DFT results

[HISS+SOC] Pt2ZrSSe5 (space group P3m1, #156), +1.5% uniaxial strain along [0001] (remark: doubtful): calculated smallest direct gap = 1.283 eV
[PBEsol] Ru3WTi4 (space group P4/mmm, #123), on the lattice of Ti4WCo3 (remark: doubtful): density of states within about 0.2 eV of the Fermi level = 0.547 states/eV per atom
[DD-RSH-CAM] AlCl3 (space group R-3): calculated band gap = 9.00 eV
[r2SCAN] MgP2O6 (space group C2/m), on the lattice of MgAs2O6 (remark: without LO-TO splitting): top optical phonon = 1228 cm-1